DFT results

formula & space group & system & functional & remark & surface energy [J/m²] \\
\hline
CoFe$_{6}$ & I4/mmm, tetragonal & (110)-oriented surface, 5.9 Å thick & MACE-MPA-0 (machine-learned potential) & - & 2.44 \\
ZnHf$_{2}$N & R$\bar{3}$m, rhombohedral & (11$\bar{2}$0)-oriented surface, 8.0 Å thick & r2SCAN meta-GGA & - & 2.15 \\
HgAg$_{2}$GeSSe$_{3}$ & Cm, monoclinic & (010)-oriented surface, 4.1 Å thick & r2SCAN+SOC & doubtful: it includes the strain energy of another functional's geometry & 0.37 \\
PbSn4Se5 & C2/m & (100) surface, 12.2 Å film & r2SCAN meta-GGA & doubtful: the cells may differ in a second way, such as a distortion that only some of them made, so their differences needn't come from the stated change & 0.17 \\
Ni$_{4}$Ru & Immm, orthorhombic & (010)-oriented surface, 5.3 Å thick & r2SCAN meta-GGA & doubtful: it includes the strain energy of another functional's geometry & 2.48 \\
Zr$_{3}$S & Cmcm, orthorhombic & (010)-oriented surface, 15.0 Å thick & DFT (PBEsol) & - & 1.90 \\
Zn2ZrGe2 & Cmcm & (001) surface, 7.6 Å film & DFT (PBEsol) & - & 1.37 \\
NiIr$_{4}$Ru$_{4}$ & I4/mmm, tetragonal & (100)-oriented surface, 8.0 Å thick & SevenNet-l3i5 (machine-learned potential) & - & 2.56 \\
TlCl & Fm-3m & (001) surface, 9.5 Å film & DFT (PBEsol) & - & 0.10 \\
CsIBr$_{2}$ & R$\bar{3}$m, rhombohedral & (11$\bar{2}$0)-oriented surface, 16.1 Å thick & HSE06 hybrid DFT & - & 0.05 \\
BiInCuCo & Pmc2$_{1}$, orthorhombic & (010)-oriented surface, 16.4 Å thick & BEEF-vdW & doubtful: it includes the strain energy of another functional's geometry & 0.37 \\
TlSbO$_{4}$ & Cmmm, orthorhombic & (100)-oriented surface, 6.9 Å thick & TM & doubtful: it includes the strain energy of another functional's geometry & 1.65 \\
SrCaNb2O6 & I-42m & (100) surface, 11.2 Å film & vdW-DF-C09 & doubtful: it includes the strain energy of another functional's geometry & 1.61 \\
RuAl2 & Fddd & (001) surface, 8.8 Å film & DFT (PBEsol) & - & 2.11 \\
CoRhHfSc & F$\bar{4}$3m, cubic & (110)-oriented surface, 4.5 Å thick & DFT (PBEsol) & - & 1.71 \\
In$_{2}$Ir$_{2}$Sr & P4/nmm, tetragonal & (100)-oriented surface, 6.7 Å thick & HSEsol & doubtful: it includes the strain energy of another functional's geometry & 1.21 \\
RuWO5 & Pmma & (110) surface, 6.7 Å film & PET-OMAD-S (machine-learned potential) & - & 1.65 \\
Ag$_{2}$Au$_{4}$Pd$_{5}$ & P$\bar{1}$, triclinic & (100)-oriented surface, 14.3 Å thick & DFT-LDA & doubtful: it includes the strain energy of another functional's geometry & 2.13 \\
Ba2Mg3Pt2 & C2/m & (110) surface, 4.0 Å film & r2SCAN meta-GGA & - & 0.65 \\
GaCuZr$_{4}$ & P4/mcc, tetragonal & (101)-oriented surface, 8.1 Å thick & HSEsol & doubtful: it includes the strain energy of another functional's geometry & 1.82 \\
Sc5Fe & C2/m & (110) surface, 12.2 Å film & r2SCAN+rVV10 & - & 1.74 \\
WP$_{4}$ & C2/c, monoclinic & (001)-oriented surface, 10.9 Å thick & rMS-RPBEl & doubtful: it includes the strain energy of another functional's geometry & 0.94 \\
MoTiSi$_{4}$ & C2/m, monoclinic & (100)-oriented surface, 13.5 Å thick & r2SCAN meta-GGA & - & 1.32 \\
Zr2PdGe2 & P4/mbm & (100) surface, 9.9 Å film & HSE06 hybrid DFT & doubtful: it includes the strain energy of another functional's geometry & 1.93 \\